DFT results

[DFT-r2SCAN] EuMgH₄ (Cmc2₁, orthorhombic): heat of formation = -0.49 eV per atom
[DD-RSH-CAM with spin-orbit coupling] CaMgAsH (P4/nmm): theoretical DD-RSH-CAM minimum direct gap minus fundamental gap = 0.53 eV
[DFT-HSE06] Lu₂ZrO₄(SeO₄) (I-42m, tetragonal): theoretical direct band gap = 4.66 eV
[DFT-r2SCAN] Sr₂Pd₂Al (I4/mmm, tetragonal): net magnetic moment μ = 0.00 μ_B/atom
[r2SCAN+rVV10] dipotassium cyanamide (I4/mmm, tetragonal): heat of formation = -0.62 eV per atom
[DFT-r2SCAN] BaSr₂As₂ (I-42d, tetragonal): atomic volume = 34.3 Å³/atom
[r2SCAN+U] EuBeSbH (P4/nmm, tetragonal): energy of the trivalent state relative to the divalent state = 1.64 eV per ion, volumetric shrinkage −ΔV/V on valence change from 2+ to 3+ = 7.3 %
[r2SCAN+rVV10] Ba4PtN2 (P2/m): net magnetic moment μ = 0.00 μ_B/atom
[DFT-PBE] Na₂ReO₄F (P4₂22, tetragonal): atomic volume = 30.4 Å³/atom
[DFT-HSE06] LiRuF6 (R-3): theoretical direct band gap = 3.71 eV
[derived from G0W0@HSE06] KLiZnTe₂ (I-4m2, tetragonal), start: HSE06: one-shot GW bandgap correction ΔEg on top of HSE06 = 0.68 eV
[DFT-HSE06] Be2SeS (I-42d): atomic volume = 15.6 Å³/atom
[r2SCAN+U] K₂NiPdF₆ (P4/mmm, tetragonal): heat of formation = -2.39 eV per atom
[r2SCAN+D4] BAsO₃ (R3c, rhombohedral): atomic volume = 13.1 Å³/atom
[vdW-DF-cx] PtSnBr₆Cl₂ (P1, triclinic): net magnetic moment μ = 0.00 μ_B/atom
[r2SCAN+U] SnVF₆ (R-3, rhombohedral) (remark: the magnetic order is undecided): largest atomic magnetic moment = 2.29 Bohr magnetons, saturation magnetic polarisation Js = 0.32 T, E(lowest non-FM order) − E(FM) = -0.2 meV per magnetic atom
[DFT-r2SCAN] MnOsSi2 (Fm-3m): largest atomic magnetic moment = 0.60 Bohr magnetons, saturation magnetic polarisation Js = 0.15 T, magnitude of the spin polarisation P at the Fermi energy = 45 %, E(lowest non-FM order) − E(FM) = 8 meV per magnetic atom
[DFT-r2SCAN] Hf₂Co₇ (Fmmm, orthorhombic): largest atomic magnetic moment = 1.76 Bohr magnetons, saturation magnetic polarisation Js = 0.98 T, magnitude of the spin polarisation P at the Fermi energy = 58 %, E(lowest non-FM order) − E(FM) = 59 meV per magnetic atom
[r2SCAN+rVV10] ordered PbGe₀.₅Si₀.₅O₃ (R3, rhombohedral): mass density = 6.97 g/cm3, energy above the lowest-energy combination of other phases = 52 meV/atom, cohesion energy = 5.21 eV per atom
[DFT-r2SCAN] CsLiCl2 (P4/mmm): mass density = 2.46 g/cm3, energy above the lowest-energy combination of other phases = 129 meV/atom, cohesion energy = 3.26 eV per atom
[DFT-r2SCAN] CuV₄S₈ (F-43m, cubic): heat of formation = -1.02 eV per atom
[DFT-PBEsol] LiPtCrO4 (Imma): net magnetic moment μ = 0.00 μ_B/atom
[DFT-PBE] KLiSe (P4/nmm, tetragonal): mass density = 2.78 g/cm3, energy above the lowest-energy combination of other phases = -35 meV/atom, cohesion energy = 2.92 eV per atom
[r2SCAN+rVV10] Cs2La2CoS5 (P3m1): largest atomic magnetic moment = 2.41 Bohr magnetons, saturation magnetic polarisation Js = 0.00 T, E(lowest non-FM order) − E(FM) = -58 meV per magnetic atom
[HSE06+D3] BiZnO₂Cl (P4mm, tetragonal): heat of formation = -1.38 eV per atom
[band alignment (HSE06, as a correction to r2SCAN+rVV10)] (0001) ilmenite sodium metabismuthate surface (R-3, rhombohedral), against: water: CBM energy above the H⁺/H₂ level at pH 7 (HSE06) = -0.15 eV, E(O₂/H₂O) − EV (HSE06, pH 7) = 1.61 eV, min(HER margin, OER margin) at pH = 7 from HSE06 = -0.15 eV
[r2SCAN+rVV10] Sc₃CNF₂ (P2/m, monoclinic): bulk modulus = 78 GPa
[r2SCAN+rVV10] Tl₃B₂Cl₉ (P-1, triclinic): net magnetic moment μ = 0.00 μ_B/atom
[r2SCAN+U] RaBaFeTeO₆ (C2/m, monoclinic): atomic volume = 14.7 Å³/atom
[DFT-r2SCAN] Cs2Ga2GeAs4 (C2/c): atomic volume = 30.0 Å³/atom
[r2SCAN+rVV10] ThTeCl₂ (C2/m, monoclinic): atomic volume = 30.8 Å³/atom
[DFT-r2SCAN] Rb₄AgAu₄Zn (C2/m, monoclinic): heat of formation = -0.20 eV per atom